First-principles data

Q: What does r²SCAN give for the (101) face of CoAlGe (Pnma, no. 62) (no spin)?
A: The surface energy is 1.20 J/m2.